Simulation summary

Cs2RuCl5Br (I4mm) | DFT (LDA) | density of states within about 0.4 eV of the Fermi energy: 0.493 states/eV per atom | degree of spin polarisation around E_F: -79.52 % | maximum atom-resolved spin moment: 1.364 μB
hexagonal CaHgSn (P6₃mc, #186), (11-20) surface plane, thickness t = 9.6 Å | DFT-PBEsol | conduction band minimum below the vacuum level: 3.1 eV
orthorhombic CdS₂Zn (Pmn2₁, #31), (100) surface plane, thickness t = 5.9 Å | DFT-HSE06 | specific surface energy: 0.4 J/m2
cubic AsPtSb (P2₁3, #198), (001) surface plane, thickness t = 15.6 Å | DFT-r2SCAN | calculated energy band gap: 0.0 eV
monoclinic Br₂S₂Zr (C2/m, #12) | HISS | calculated energy band gap: 2.8 eV
hexagonal CaLiSn (P-6m2, #187), (11-20) surface plane, thickness t = 9.7 Å | DFT-PBEsol | E_vac − E_F: 3.5 eV
monoclinic AlAs₄In₇P₄ (Pm, #6), neutral indium vacancy (site 5 of 7), simulation box of 32 atoms | DFT-r2SCAN | calculated widest DOS gap near the Fermi level E_F: 0.634 eV
cubic F₆FrMnRb (F-43m, #216) | DFT-r2SCAN | V/N: 19 Å3/atom
Au₂InSn, (100)-oriented film, ~8 Å slab cut parallel to {11-20} of the hexagonal parent structure, with Bi occupying the outermost In sites | BEEF-vdW | density of states within about 0.2 eV of the Fermi energy: 0.403 states/eV per atom
ZrIrSn (P-62c), Cd substituting for Sn, 1 in 12 | optB88-vdW | density of states within about 0.4 eV of the Fermi energy: 0.425 states/eV per atom
Ca3MgPd8 (Cm), neutral Pd vacancy (site 4 of 4), 36-atom cell, from the pure elements | r2SCAN+D3(BJ)-ATM | formation enthalpy: 1.8 eV
orthorhombic GaS₈Ti₂V₂ (Imm2, #44), (110) surface plane, thickness t = 4.8 Å | HISS | ionization energy: 6.5 eV
theta-Al₂Cu (I4/mcm, #140) | DFT-PBEsol | formation enthalpy: -0.2 eV atom⁻¹ [experiment: formation enthalpy -40.2 kJ/mol (θ)]
cubic GaNY₃ (Pm-3m, #221), neutral yttrium vacancy, relative to the pure elements, supercell of 40 atoms | DFT-r2SCAN | formation enthalpy: 1.6 eV
tetragonal Al₄CoRh₂ (P4/mmm, #123), neutral rhodium-on-cobalt antisite defect, simulation box of 28 atoms | MS1 | density of states within about 0.4 eV of the Fermi energy: 0.395 states/eV per atom
trigonal MoS₅Te₃W₃ (P3m1, #156), substitutional scandium on the tungsten site (site 1 of 3), 1 out of 9 | rVV10 (remark: doubtful) | ΔE_sub: -1.1 eV